DFT results

crystal; system; method; result
second intermediate in the aqueous cleavage of the Si-O bond of Si-OH at a corner of the cage Si4O6, whose other corners bear H (a cluster model of SiO2) by water; "3 further explicit waters, in pure water, associative path; at this point: adduct"; B3LYP-D4/C-PCM; r(Si–O_leaving) 1.772 Å
the second transition state in the aqueous cleavage of the Si-O bond of Si(OSiH3)F2-OSiH3 (a cluster model of SiO2) by F⁻; "4 further explicit waters, etchant at 1 mol/L, associative path; at this point: Si-O forms"; B3LYP-D4/C-PCM; "r(Si–O_leaving) 1.703 Å; imaginary frequency magnitude 68 cm⁻¹; bond-forming Si–O distance 2.911 Å; bond angle between the attacking and departing groups 77 degrees"
intermediate in the aqueous cleavage of the Si-O bond of Si(OH)2-O in the ring Si(OH)2O(SiH2O)4 (a cluster model of SiO2) by H2F3⁻; "3 further explicit waters, etchant at 1 mol/L, associative path; at this point: adduct"; B3LYP-D4/C-PCM; "r(Si–O_leaving) 1.716 Å; Si–F bond distance (new bond) 1.812 Å; angle θ between the newly formed bond and the bond to the leaving group (LG) 178 degrees"
the fourth transition state in the aqueous cleavage of the Si-O bond of Si(OSiH3)F2-OSiH3 (a cluster model of SiO2) by HF2⁻; "6 further explicit waters, etchant at 1 mol/L, associative path; at this point: Si-O breaks"; B3LYP-D4/C-PCM; "r(Si–O_leaving) 2.796 Å; imaginary frequency magnitude 57 cm⁻¹"
first transition state in the aqueous cleavage of the Si-O bond of Si(OH)-O at a corner of the cube Si8O12, whose other corners bear H (a cluster model of SiO2) by F⁻; "3 further explicit waters, etchant at 1 mol/L, associative path; at this point: Si-F forms"; B3LYP-D4/C-PCM; "r(Si–O_leaving) 1.638 Å; imaginary frequency magnitude 174 cm⁻¹; bond-forming Si–F distance 2.220 Å; bond angle between the attacking and departing groups 83 degrees"
third intermediate in the aqueous cleavage of the Si-O bond of SiF3-OHf(OH)3 (a cluster model of a silicate of Hf) by HF; "3 further explicit waters, etchant at 1 mol/L, associative path; at this point: adduct"; B3LYP-D4/C-PCM; r(Si–O_leaving) 1.799 Å
the first transition state in the aqueous cleavage of the Si-O bond of SiF3-OAl(OH)2(H2O) (a cluster model of a silicate of Al) by acid hydrolysis with H3O⁺; "3 further explicit waters, etchant at 1 mol/L, associative path; at this point: Si-O forms and H transfer"; B3LYP-D4/C-PCM; "r(Si–O_leaving) 1.597 Å; imaginary frequency magnitude 366 cm⁻¹; bond-forming Si–O distance 1.928 Å; bond angle between the attacking and departing groups 89 degrees"
second transition state in water-phase cleavage of the Si-O bond of the low-k organosilicate model Si(CH3)F2-OSiH3 by HF; "3 further explicit waters, etchant at 1 mol/L, associative path; at this point: H transfer"; B3LYP-D4/C-PCM; "r(Si–O_leaving) 1.865 Å; imaginary frequency magnitude 530 cm⁻¹"